| Formula | Space group | Case | Functional | Remark | Result |
|---|---|---|---|---|---|
| AgBiTa$_{2}$O$_{7}$ | P4/mmm, tetragonal | - | MACE-MPA-0+D3(BJ) (machine-learned potential) | - | stiffness matrix element C11 186.8 GPa; stiffness matrix element C12 -22.25 GPa; stiffness matrix element C13 30.49 GPa; stiffness matrix element C33 96.50 GPa; stiffness matrix element C44 -406.8 GPa |
| In2TeSe | P4/mmm | - | PET-MAD-S 1.6 (machine-learned potential) | - | stiffness matrix element C11 64.04 GPa; stiffness matrix element C12 36.71 GPa; stiffness matrix element C13 24.51 GPa; stiffness matrix element C33 59.62 GPa; stiffness matrix element C44 -25.46 GPa |
| Mg2GeSiO6 | R3 | R3 order with 12% unlike pairs | rigid-ion Morse (force field) | - | stiffness matrix element C11 -175.0 GPa; stiffness matrix element C12 633.9 GPa; stiffness matrix element C13 68.99 GPa; stiffness matrix element C33 258.1 GPa; stiffness matrix element C44 -244.8 GPa; max. Γ phonon freq. (computed cell) 924.6 cm^-1 |
| ThZn$_{4}$C$_{4}$ | I4/m, tetragonal | - | PET-OMat-S (machine-learned potential) | doubtful: the cell is unstable against strain in DFT | stiffness matrix element C11 173.8 GPa; stiffness matrix element C12 113.7 GPa; stiffness matrix element C13 73.12 GPa; stiffness matrix element C33 269.2 GPa; stiffness matrix element C44 25.56 GPa |